First-principles data

Task: estimate the transition-state theory with Eckart tunneling on PBE0-D3(BJ)//ωB97X-D3(BJ) result for the gas-phase ligand exchange TiH(CH3)Cp2 + SiH4 → TiH2Cp2 + SiH3CH3 (remark: not checked against measurements).
Answer: log10 of the high-pressure-limit rate constant (cm³ molecule⁻¹ s⁻¹) at 100 °C -21.5, log10 of the high-pressure-limit rate constant (cm³ molecule⁻¹ s⁻¹) at 200 °C -20.2, log10 of the high-pressure-limit rate constant (cm³ molecule⁻¹ s⁻¹) at 300 °C -19.3 and log10 of the high-pressure-limit rate constant (cm³ molecule⁻¹ s⁻¹) at 400 °C -18.6

Task: estimate the transition-state theory with Eckart tunneling on ωB97M-V//ωB97X-D3(BJ) result for gas-phase ligand exchange between SiHCl3 and SiH4 to form SiH2Cl2 and SiH3Cl (remark: not checked against measurements).
Answer: log10 of the high-pressure-limit rate constant (cm³ molecule⁻¹ s⁻¹) at 100 °C -39.7, log10 of the high-pressure-limit rate constant (cm³ molecule⁻¹ s⁻¹) at 200 °C -34.0, log10 of the high-pressure-limit rate constant (cm³ molecule⁻¹ s⁻¹) at 300 °C -30.2 and log10 of the high-pressure-limit rate constant (cm³ molecule⁻¹ s⁻¹) at 400 °C -27.6

Q: What does transition-state theory with Eckart tunneling on ωB97M-V//ωB97X-D3(BJ) give for the gas-phase silylation WOCl4 + Si2Cl6 → WO(SiCl3)Cl3 + SiCl4 (remark: not checked against measurements)?
A: The log10 of the high-pressure-limit rate constant (cm³ molecule⁻¹ s⁻¹) at 100 °C is -43.9, the log10 of the high-pressure-limit rate constant (cm³ molecule⁻¹ s⁻¹) at 200 °C is -37.9, the log10 of the high-pressure-limit rate constant (cm³ molecule⁻¹ s⁻¹) at 300 °C is -34.0 and the log10 of the high-pressure-limit rate constant (cm³ molecule⁻¹ s⁻¹) at 400 °C is -31.3.

Task: estimate the transition-state theory with Eckart tunneling on r2SCAN-D4//ωB97X-D3(BJ) result for the gas-phase protolysis MnCp2 + CH3CH2OH → Mn(CH3CH2O)Cp + CpH (remark: the same calculation in ωB97M-V missed its lab check on rates; a ground state's spin is unsure).
Answer: log10 of the high-pressure-limit rate constant (cm³ molecule⁻¹ s⁻¹) at 100 °C -15.7, log10 of the high-pressure-limit rate constant (cm³ molecule⁻¹ s⁻¹) at 200 °C -15.5, log10 of the high-pressure-limit rate constant (cm³ molecule⁻¹ s⁻¹) at 300 °C -15.4 and log10 of the high-pressure-limit rate constant (cm³ molecule⁻¹ s⁻¹) at 400 °C -15.2

Task: estimate the transition-state theory with Eckart tunneling on ωB97M-V//ωB97X-D3(BJ) result for the gas-phase protolysis Ti(N(CH3)2)3Cp + HI → Ti(N(CH3)2)3I + CpH (remark: this method missed its lab check on rates; a far lower saddle may exist).
Answer: log10 of the high-pressure-limit rate constant (cm³ molecule⁻¹ s⁻¹) at 100 °C -28.5, log10 of the high-pressure-limit rate constant (cm³ molecule⁻¹ s⁻¹) at 200 °C -25.5, log10 of the high-pressure-limit rate constant (cm³ molecule⁻¹ s⁻¹) at 300 °C -23.5 and log10 of the high-pressure-limit rate constant (cm³ molecule⁻¹ s⁻¹) at 400 °C -22.0

Task: estimate the transition-state theory with Eckart tunneling on r2SCAN-D4//ωB97X-D3(BJ) result for the gas-phase protolysis SiH(N(CH3)2)3 + CH3SH → SiH(N(CH3)2)2(SCH3) + HN(CH3)2 (remark: the same calculation in ωB97M-V missed its lab check on rates; part of the path wasn't followed, so the barrier may be higher).
Answer: log10 of the high-pressure-limit rate constant (cm³ molecule⁻¹ s⁻¹) at 100 °C -24.6, log10 of the high-pressure-limit rate constant (cm³ molecule⁻¹ s⁻¹) at 200 °C -22.7, log10 of the high-pressure-limit rate constant (cm³ molecule⁻¹ s⁻¹) at 300 °C -21.4 and log10 of the high-pressure-limit rate constant (cm³ molecule⁻¹ s⁻¹) at 400 °C -20.4

Task: estimate the transition-state theory with Eckart tunneling on PW6B95-D3(BJ)//ωB97X-D3(BJ) result for the gas-phase reaction MoH2Cp2 + Si(OH)(CH3)(OSiH3)2 → MoH(OSi(CH3)(OSiH3)2)Cp2 + H2 (second reactant: a molecular model of a silanol beside a methyl; surface modeled: a low-k organosilicate) (remark: not checked against measurements).
Answer: log10 of the high-pressure-limit rate constant (cm³ molecule⁻¹ s⁻¹) at 100 °C -38.1, log10 of the high-pressure-limit rate constant (cm³ molecule⁻¹ s⁻¹) at 200 °C -33.6, log10 of the high-pressure-limit rate constant (cm³ molecule⁻¹ s⁻¹) at 300 °C -30.6 and log10 of the high-pressure-limit rate constant (cm³ molecule⁻¹ s⁻¹) at 400 °C -28.4

Q: What does transition-state theory with Eckart tunneling on PBE0-D3(BJ)//ωB97X-D3(BJ) give for PtH(CH3)(cod)(g) + AlH3(g) → PtH2(cod)(g) + AlH2(CH3)(g) (cod: 1,5-cyclooctadiene) (remark: not checked against measurements; in ωB97M-V at 300 °C it's limited by collisions, so only an upper bound; one step's saddle wasn't found in DFT; overstated, as the saddle lies below the reactants)?
A: The log10 of the high-pressure-limit rate constant (cm³ molecule⁻¹ s⁻¹) at 100 °C is -9.4, the log10 of the high-pressure-limit rate constant (cm³ molecule⁻¹ s⁻¹) at 200 °C is -9.3, the log10 of the high-pressure-limit rate constant (cm³ molecule⁻¹ s⁻¹) at 300 °C is -9.3 and the log10 of the high-pressure-limit rate constant (cm³ molecule⁻¹ s⁻¹) at 400 °C is -9.6.

Q: What does transition-state theory with Eckart tunneling on PBE0-D3(BJ)//ωB97X-D3(BJ) give for the protonolysis reaction Sn(CH3O)2Cl2(g) + CH3OH(g) → Sn(CH3O)3Cl(g) + HCl(g) (remark: the same calculation in ωB97M-V missed its lab check on rates)?
A: The log10 of the high-pressure-limit rate constant (cm³ molecule⁻¹ s⁻¹) at 100 °C is -20.3, the log10 of the high-pressure-limit rate constant (cm³ molecule⁻¹ s⁻¹) at 200 °C is -19.1, the log10 of the high-pressure-limit rate constant (cm³ molecule⁻¹ s⁻¹) at 300 °C is -18.3 and the log10 of the high-pressure-limit rate constant (cm³ molecule⁻¹ s⁻¹) at 400 °C is -17.7.

Task: estimate the transition-state theory with Eckart tunneling on ωB97M-V//ωB97X-D3(BJ) result for the protonolysis reaction Si(CH3)3(OH)(g) + H2O(g) → Si(CH3)2(OH)2(g) + CH4(g) (remark: this method missed its lab check on rates).
Answer: log10 of the high-pressure-limit rate constant (cm³ molecule⁻¹ s⁻¹) at 100 °C -39.0, log10 of the high-pressure-limit rate constant (cm³ molecule⁻¹ s⁻¹) at 200 °C -34.0, log10 of the high-pressure-limit rate constant (cm³ molecule⁻¹ s⁻¹) at 300 °C -30.6 and log10 of the high-pressure-limit rate constant (cm³ molecule⁻¹ s⁻¹) at 400 °C -28.2

Task: estimate the transition-state theory with Eckart tunneling on PBE0-D3(BJ)//ωB97X-D3(BJ) result for the protonolysis reaction NbHF4(g) + H2(g) → NbH2F3(g) + HF(g) (remark: the same calculation in ωB97M-V missed its lab check on rates).
Answer: log10 of the high-pressure-limit rate constant (cm³ molecule⁻¹ s⁻¹) at 100 °C -31.6, log10 of the high-pressure-limit rate constant (cm³ molecule⁻¹ s⁻¹) at 200 °C -27.4, log10 of the high-pressure-limit rate constant (cm³ molecule⁻¹ s⁻¹) at 300 °C -24.7 and log10 of the high-pressure-limit rate constant (cm³ molecule⁻¹ s⁻¹) at 400 °C -22.7

Q: What does transition-state theory with Eckart tunneling on ωB97M-V//ωB97X-D3(BJ) give for the gas-phase protolysis of the Ru–Cp bond in Ru(C2H5)Cp(CO)2 by HBr, giving Ru(C2H5)Br(CO)2 + CpH (remark: this method missed its lab check on rates)?
A: The log10 of the high-pressure-limit rate constant (cm³ molecule⁻¹ s⁻¹) at 100 °C is -31.1, the log10 of the high-pressure-limit rate constant (cm³ molecule⁻¹ s⁻¹) at 200 °C is -27.5, the log10 of the high-pressure-limit rate constant (cm³ molecule⁻¹ s⁻¹) at 300 °C is -25.1 and the log10 of the high-pressure-limit rate constant (cm³ molecule⁻¹ s⁻¹) at 400 °C is -23.3.

Q: What does transition-state theory with Eckart tunneling on CCSD(T)//ωB97X-D3(BJ) give for gas-phase ligand exchange between MoH(O)2I and SiH4 to form MoH2(O)2 and SiH3I (remark: not checked against measurements; its basis overbinds saddles with such heavy atoms, so the barrier is probably too low)?
A: The log10 of the high-pressure-limit rate constant (cm³ molecule⁻¹ s⁻¹) at 100 °C is -25.4, the log10 of the high-pressure-limit rate constant (cm³ molecule⁻¹ s⁻¹) at 200 °C is -22.9, the log10 of the high-pressure-limit rate constant (cm³ molecule⁻¹ s⁻¹) at 300 °C is -21.2 and the log10 of the high-pressure-limit rate constant (cm³ molecule⁻¹ s⁻¹) at 400 °C is -20.0.

Q: What does transition-state theory with Eckart tunneling on CCSD(T)//ωB97X-D3(BJ) give for the protonolysis reaction BI(CH3)2(g) + HI(g) → BI2CH3(g) + CH4(g) (remark: the same calculation in ωB97M-V missed its lab check on rates; its basis overbinds saddles with such heavy atoms, so the barrier is probably too low)?
A: The log10 of the high-pressure-limit rate constant (cm³ molecule⁻¹ s⁻¹) at 100 °C is -27.0, the log10 of the high-pressure-limit rate constant (cm³ molecule⁻¹ s⁻¹) at 200 °C is -24.2, the log10 of the high-pressure-limit rate constant (cm³ molecule⁻¹ s⁻¹) at 300 °C is -22.3 and the log10 of the high-pressure-limit rate constant (cm³ molecule⁻¹ s⁻¹) at 400 °C is -21.0.

Task: estimate the transition-state theory with Eckart tunneling on CCSD(T)//ωB97X-D3(BJ) result for gas-phase ligand exchange between ZrH2Cl2 and SiH4 to form ZrH3Cl and SiH3Cl (remark: not checked against measurements; its basis overbinds saddles with such heavy atoms, so the barrier is probably too low).
Answer: log10 of the high-pressure-limit rate constant (cm³ molecule⁻¹ s⁻¹) at 100 °C -28.7, log10 of the high-pressure-limit rate constant (cm³ molecule⁻¹ s⁻¹) at 200 °C -25.3, log10 of the high-pressure-limit rate constant (cm³ molecule⁻¹ s⁻¹) at 300 °C -23.2 and log10 of the high-pressure-limit rate constant (cm³ molecule⁻¹ s⁻¹) at 400 °C -21.8

Task: estimate the transition-state theory with Eckart tunneling on PBE0-D3(BJ)//ωB97X-D3(BJ) result for the gas-phase reaction Mo(cyclo[CH2CHCHCHCHCHCH])(CO)2 + Si(OH)(OSiH3)3 → MoH(OSi(OSiH3)3)(cyclo[CH2CHCHCHCHCHCH])(CO)2 (second reactant: a molecular model of a lone silanol; surface modeled: silica) (remark: not checked against measurements; overstated, as the saddle lies below the reactants).
Answer: log10 of the high-pressure-limit rate constant (cm³ molecule⁻¹ s⁻¹) at 100 °C -15.2, log10 of the high-pressure-limit rate constant (cm³ molecule⁻¹ s⁻¹) at 200 °C -15.6, log10 of the high-pressure-limit rate constant (cm³ molecule⁻¹ s⁻¹) at 300 °C -15.8 and log10 of the high-pressure-limit rate constant (cm³ molecule⁻¹ s⁻¹) at 400 °C -16.0